First-principles data

Calculations on the Ag_i defect in luzonite Ga3AlAs4 [P-43m, No. 215] (chemically ordered alloy) with r2SCAN (remark: the guest may have taken a host atom's site) yield a Bader charge of the Ag atom (defect charge -1) of 0.02 e.